Calculated properties

(101)-oriented alpha-cristobalite SiO$_{2}$ with 4.9 Q3 Si-OH surface sites per nm², band of the O-H stretch of hydrogen-bonded OH bonded to Si (the higher in wavenumber of 2 such; one mode per cell) at the reacting site after the step Hf-O-H* + ZnEt2 → Hf-O-ZnEt* + C2H6 (earlier: HfCl4 binds at O-H and loses Cl as HCl, then H2O replaces the grafted group's Cl with OH, releasing HCl (three times)), 1.6 nm² supercell by rev-vdW-DF2 (remark: the product may have lower forms) → mean length of the stretching bonds 0.992 Å
surface reaction TiF4* + SiI3* → TiF3* + SiFI3* on an Si/Ti-terminated (131) slab of the C54 polymorph of TiSi2 (axes a < b < c) by optB88-vdW//rev-vdW-DF2 (remark: the same calculation in rev-vdW-DF2 missed its lab check; only an estimate, as no saddle converged) → activation barrier from the separately adsorbed reactants 1.48 eV